[r2SCAN+rVV10] S2Sb2Te (space group #160): mass density = 5.38 g/cm^3, E_compound − E_competing phases = 44 meV per atom, energy of cohesion = 3.06 eV atom⁻¹
[r2SCAN] Ti5HgB8 (space group P-6m2): mass density = 6.25 g/cm^3, E_compound − E_competing phases = 7 meV per atom, energy of cohesion = 6.21 eV atom⁻¹, D(EF) = 0.16 per eV per atom
[r2SCAN+rVV10] Rb2Hg6S7 (space group P42nm): mass density = 6.67 g/cm^3, E_compound − E_competing phases = 4 meV per atom, energy of cohesion = 2.36 eV atom⁻¹ [measured: Rb2Hg6S7 (phase not stated): density = 6.65 g/cm³ (X-ray density)]
[r2SCAN] B2Be2O5 (space group #5): mass density = 3.21 g/cm^3, E_compound − E_competing phases = 111 meV per atom, energy of cohesion = 6.45 eV atom⁻¹
[r2SCAN] TaW3 (space group Fm-3m): mass density = 18.69 g/cm^3, E_compound − E_competing phases = 6 meV per atom, energy of cohesion = 8.05 eV atom⁻¹, D(EF) = 0.40 per eV per atom
[r2SCAN] BaC2Re2 (space group #139): mass density = 9.91 g/cm^3, energy of cohesion = 6.23 eV atom⁻¹, D(EF) = 0.817 per eV per atom
[r2SCAN] Tl2TeS (space group Fmmm): mass density = 7.55 g/cm^3, E_compound − E_competing phases = 63 meV per atom, D(EF) = 0.01 per eV per atom
[r2SCAN] SnVO2 (space group R-3m): mass density = 6.19 g/cm^3, E_compound − E_competing phases = 133 meV per atom, energy of cohesion = 5.29 eV atom⁻¹, D(EF) = 0.19 per eV per atom
[r2SCAN+rVV10] GeS6Si2 (space group #43): mass density = 2.47 g/cm^3, energy of cohesion = 4.20 eV atom⁻¹
[r2SCAN] Ba2BiIrO6 (space group #12): mass density = 8.38 g/cm^3, E_compound − E_competing phases = 21 meV per atom, energy of cohesion = 4.96 eV atom⁻¹
[r2SCAN+U] Mo3O8TaZn (space group #4): mass density = 6.95 g/cm^3, E_compound − E_competing phases = 47 meV per atom
[r2SCAN+rVV10] O5Tl4W (space group #1), nonmagnetic calculation: mass density = 8.17 g/cm^3, energy of cohesion = 4.59 eV atom⁻¹
[r2SCAN] CaHf2N3 (space group #12): mass density = 9.86 g/cm^3, E_compound − E_competing phases = 20 meV per atom, energy of cohesion = 6.70 eV atom⁻¹, D(EF) = 0.18 per eV per atom
[r2SCAN] AlBiO6Te (space group #163): mass density = 6.81 g/cm^3, E_compound − E_competing phases = -12 meV per atom, energy of cohesion = 4.63 eV atom⁻¹
[r2SCAN] GeLaO6Sb (space group #149): mass density = 5.97 g/cm^3, E_compound − E_competing phases = -37 meV per atom, energy of cohesion = 5.41 eV atom⁻¹
[PBEsol] Mg3Pd6Sn (space group #123): mass density = 8.88 g/cm^3, E_compound − E_competing phases = 70 meV per atom, D(EF) = 0.29 per eV per atom